formula & symmetry & method & formation energy [eV per atom] \\
\hline
Mo2I3Cl3 & Cc & r2SCAN meta-GGA & -0.76 \\